Calculated properties

crystal, symmetry, system, functional, remark, defect formation energy [eV]
Mg2ZrO4, "Fd-3m, #227", "neutral Mg-on-Zr antisite defect, 28-atom supercell, elemental reference states", DFT-LDA, doubtful: it includes the strain energy of another functional's geometry, 7.8